Task: estimate the r²SCAN result for NZr₆ in R3̄.
Answer: resistivity ρ at 300 K 87.8 micro-ohm cm

Q: What does r²SCAN give for BO₆Sc₃ in Cm?
A: The ΔHf is -3.48 eV/atom.